First-principles data

When Fe3CoAs4 (Pm, #6) (double counting: fixed, bands: r2scan, kelvin: 600) is calculated with r2SCAN+DMFT at 600 K with a fixed double counting, paramagnetic, with an assumed rate for phonons (remark: with mostly assumed scattering), the ρ(T = 600 K) calculated within DMFT is 130 μΩ·cm.

When Mo2MnFeB3 (Cmcm, #63) (double counting: fixed, bands: r2scan, kelvin: 600) is calculated with r2SCAN+DMFT at 600 K with a fixed double counting, paramagnetic, with an assumed rate for phonons (remark: with mostly assumed scattering), the ρ(T = 600 K) calculated within DMFT is 63 μΩ·cm.